Calculated properties

With r2SCAN, we obtain for Nb as a dilute alloying solute in Ca4Ni3C5 (space group C2/m, No. 12) (remark: it replaces Ni; with a chemical potential of -0.28 eV for the replaced atom) a solution energy referenced to the solute's elemental chemical potential of 1.20 eV.
With r2SCAN, we obtain for a dilute Se solute in FeAl (space group P4/mmm) (remark: it replaces Al; with a chemical potential of -0.29 eV for the replaced atom) a solution energy referenced to the solute's elemental chemical potential of 1.70 eV.
Calculations on a dilute Sn solute in Fe7Al (space group I4/mmm) with r2SCAN (remark: it replaces Al; with a chemical potential of -0.83 eV for the replaced atom) yield a solution energy referenced to the solute's elemental chemical potential of 0.37 eV.
With r2SCAN, we obtain for Ga as a dilute alloying solute in tetragonal Nb3Si (remark: it replaces Si; with a chemical potential of -1.97 eV for the replaced atom) a solution energy referenced to the solute's elemental chemical potential of -0.90 eV.